F at the Σ13 (431)[-111] symmetric tilt grain boundary in bcc Mo, interstitial, 0.99 solute atoms per nm² by r2SCAN + Landauer transport (remark: this method missed its lab check on pure metals' clean boundaries; may not be converged) → specific resistance added to the clean boundary's 0.065 fΩ m², specific resistance 0.875 fΩ m², mean electron reflection probability 50.9 %, Landauer conductance per area 0.5819 ×10¹⁵ S/m²
S on the Ni site at the Σ3 (112)[1-10] symmetric tilt grain boundary of CsCl-type NiAl, solute coverage 4.98 atoms/nm² by r2SCAN + Landauer transport (remark: this method missed its lab check on pure metals' clean boundaries; may not be converged) → specific resistance added to the clean boundary's 1.51 fΩ m², specific resistance 1.80 fΩ m², mean electron reflection probability 65.3 %, Landauer conductance per area 0.3625 ×10¹⁵ S/m²
F solute at the (11-21)[1-100] STGB in hcp Ru, dopant on Ru site, 4.77 dopant atoms/nm² by LAK + Landauer transport (remark: the same calculation in r2SCAN missed its lab check on pure metals' clean boundaries; the solute changed the boundary's structure) → specific resistance added to the clean boundary's 0.396 fΩ m², specific resistance 0.794 fΩ m², mean electron reflection probability 55.5 %, Landauer conductance per area 0.6994 ×10¹⁵ S/m²
Ti-decorated Σ9 (221)[1-10] symmetric tilt grain boundary in fcc Cu, dopant on Cu site, 5.21 dopant atoms/nm² by PBEsol + Landauer transport (remark: the same calculation in r2SCAN missed its lab check on pure metals' clean boundaries; the solute changed the boundary's structure; may not be converged) → specific resistance added to the clean boundary's 0.313 fΩ m², specific resistance 0.559 fΩ m², mean electron reflection probability 39.0 %, Landauer conductance per area 0.6965 ×10¹⁵ S/m²
Sc-decorated Σ11 (113)[1-10] STGB of FCC Rh, dopant on Rh site, 8.35 dopant atoms/nm² by PBEsol + Landauer transport (remark: the same calculation in r2SCAN missed its lab check on pure metals' clean boundaries; may not be converged) → specific resistance added to the clean boundary's 0.701 fΩ m², specific resistance 0.902 fΩ m², mean electron reflection probability 67.9 %, Landauer conductance per area 0.7525 ×10¹⁵ S/m²
chlorine at the Σ3 (111) coherent twin boundary with a [1-10] tilt axis in fcc iridium, dopant on Ir site, 5.21 dopant atoms/nm² by PBEsol+SOC + Landauer transport (remark: the same calculation in r2SCAN missed its lab check on pure metals' clean boundaries; the solute changed the boundary's structure; may not be converged) → specific resistance added to the clean boundary's 0.694 fΩ m², specific resistance 0.832 fΩ m², mean electron reflection probability 60.1 %, Landauer conductance per area 0.7233 ×10¹⁵ S/m²
P substituting for Al at the Σ3 (111)[1-10] symmetric tilt grain boundary in CsCl-type RuAl, 3.24 solute atoms per nm² by r2SCAN + Landauer transport (remark: this method missed its lab check on pure metals' clean boundaries; may not be converged) → specific resistance added to the clean boundary's -0.020 fΩ m², specific resistance 1.48 fΩ m², mean electron reflection probability 67.3 %, Landauer conductance per area 0.4538 ×10¹⁵ S/m²